Simulation summary

Sc replacing Zr in intermetallic Zr$_3$Au$_2$Al [Fd-3m] (1 in every 12 substituted) was studied in HSE06 hybrid DFT (remark: doubtful: it includes the strain energy of another functional's geometry), where its substitution energy equals -0.39 eV. Within r2SCAN meta-GGA, Ni replacing Co (6-fold site) in Hf$_4$Co$_7$Ge$_6$ (hafnium cobalt germanide) [Im-3m] (1 in every 14 substituted) is found to have a substitution energy of 0.03 eV. Re substituting for Si (4-fold site) in BaSi4O9 [P-6c2] (1 in 8) was studied in HSE06 hybrid DFT, where its substitution energy equals 6.69 eV. Within r2SCAN meta-GGA, Ge replacing B in In$_4$GaBAs$_6$ [P1] (1 in every 4 substituted) (remark: doubtful) is found to have a substitution energy of -1.62 eV. Within r2SCAN meta-GGA, As replacing Bi in intermetallic Mg$_2$Au$_3$Bi [P4/mmm] (1 in every 4 substituted) is found to have a substitution energy of 0.54 eV. Cd replacing Ca in Ca$_2$WO$_5$ (calcium tungsten oxide) [C2] (1 in every 8 substituted) was studied in HSE06 hybrid DFT, where its substitution energy equals 4.46 eV. Sb substituting for S in NaHS [R3m] (1 in 12) was studied in r2SCAN meta-GGA, where its substitution energy equals 3.39 eV. Within DFT-LDA, Cd substituting for Zn (next to 8 Sc and 6 Zn) in Sc5FeZn4 [P4/mmm] (1 in 16) (remark: doubtful: it includes the strain energy of another functional's geometry) is found to have a substitution energy of 0.25 eV. Within r2SCAN meta-GGA, Bi replacing Ca in CaMgAsO$_4$F [C2/c] (1 in every 4 substituted) is found to have a substitution energy of 6.83 eV. Within MACE-MPA-0 (machine-learned potential), Mn replacing Rh (12-fold site) in intermetallic Rh$_3$CuGa$_4$ [C2/m] (1 in every 12 substituted) is found to have a substitution energy of 1.05 eV. Pb substituting for V in corundum-type V2O3 [R-3c] (1 in 16) was studied in r2SCAN meta-GGA, where its substitution energy equals 4.74 eV. Mn replacing Ni (next to 6 Te) in Ni$_2$SbTe$_3$ [P-3m1] (1 in every 12 substituted) was studied in DFT (PBEsol), where its substitution energy equals 0.57 eV. Pt replacing Pd (site 2 of 3) in La$_2$Pd$_4$Al$_3$Si (lanthanum palladium aluminum silicide) [P-4m2] (1 in every 16 substituted) was studied in MS0 (remark: doubtful: it includes the strain energy of another functional's geometry), where its substitution energy equals -0.51 eV. Within r2SCAN+D3(BJ), I replacing Te in HfSTe [P-3m1] (1 in every 8 substituted) is found to have a substitution energy of -0.25 eV. Within r2SCAN meta-GGA, a substitutional Si atom (14-fold site) in Cr [Pm-3n] (1 in every 32 substituted) is found to have a substitution energy of -0.70 eV. Within r2SCAN+SOC, Ga replacing Si (9-fold site) in PdNi$_2$Si$_4$ (palladium nickel silicide) [R-3m] (1 in every 16 substituted) (remark: doubtful: it includes the strain energy of another functional's geometry) is found to have a substitution energy of -0.08 eV. Within r2SCAN meta-GGA, Nb replacing Ti in intermetallic TiRhCu$_4$ [F-43m] (1 in every 4 substituted) is found to have a substitution energy of 0.23 eV. Ag replacing Zn (site 3 of 3) in intermetallic Y$_2$Au$_3$Zn$_4$Al [P-4m2] (1 in every 16 substituted) was studied in DFT (PBEsol) (remark: doubtful), where its substitution energy equals 0.45 eV. Ge replacing As (site 3 of 4) in In$_3$Al$_3$N$_2$As$_4$ [P3m1] (1 in every 12 substituted) was studied in DFT-LDA (remark: doubtful: it includes the strain energy of another functional's geometry), where its substitution energy equals 1.77 eV. Within AM05, Cu replacing Zn (site 2 of 3) in Zn$_2$SiO$_4$-V [Imma] (1 in every 8 substituted) (remark: doubtful: it includes the strain energy of another functional's geometry) is found to have a substitution energy of 2.47 eV. Within vdW-DF3-opt1, Pb replacing Sn in intermetallic La$_9$AlSn$_2$ [P4/mmm] (1 in every 4 substituted) (remark: doubtful: it includes the strain energy of another functional's geometry) is found to have a substitution energy of 0.36 eV. Within DFT-LDA, Br substituting for S (next to 3 Nb) in NbPtS4 [P-3m1] (1 in 16) (remark: doubtful: it includes the strain energy of another functional's geometry) is found to have a substitution energy of -0.39 eV. Within vdW-DF2, Re replacing Zn in zinc-blende ZnS (1 in every 16 substituted) (remark: doubtful) is found to have a substitution energy of 4.36 eV. Within r2SCAN+D3(BJ), Mg replacing Ag in intermetallic PtAg$_3$ [Pm-3m] (1 in every 24 substituted) is found to have a substitution energy of -1.46 eV. Within DFT (PBEsol), N replacing O (4-fold site) in Mn$_2$Sb$_2$O$_7$ [Fd-3m] (1 in every 28 substituted) (remark: not the ground state) is found to have a substitution energy of 3.70 eV. Sb replacing Zr (next to 6 S) in Zr$_3$S$_3$Se$_2$Te [P3m1] (1 in every 12 substituted) was studied in r2SCAN+rVV10, where its substitution energy equals 4.74 eV. Within r2SCAN meta-GGA, Zn replacing Fe in intermetallic MnFeCo$_2$ [P4/mmm] (1 in every 8 substituted) is found to have a substitution energy of 0.93 eV. Bi replacing Pb in Cs$_2$PbCrCl$_6$ (cesium lead chromium chloride) [I4/m] (1 in every 4 substituted) was studied in PET-OMat-S (machine-learned potential), where its substitution energy equals 1.21 eV. Within N12, I replacing Se (next to 4 Mg) in Mg$_2$HgZn$_2$Se$_5$ (magnesium mercury zinc selenide) [I-4m2] (1 in every 25 substituted) (remark: doubtful: it includes the strain energy of another functional's geometry) is found to have a substitution energy of 1.63 eV. Within r2SCAN+D3(BJ), Al replacing vanadium (site 2 of 2) in TaV$_2$SnS$_8$ (tantalum vanadium tin sulfide) [P2/m] (1 in every 4 substituted) is found to have a substitution energy of 0.26 eV. Nb replacing vanadium in ScV$_2$B$_6$ (scandium vanadium boride) [P6/mmm] (1 in every 12 substituted) was studied in DFT (PBEsol), where its substitution energy equals -0.15 eV. Within SCAN+rVV10, Ag replacing Sn in L12 Ni$_3$Sn (1 in every 8 substituted) is found to have a substitution energy of 2.19 eV.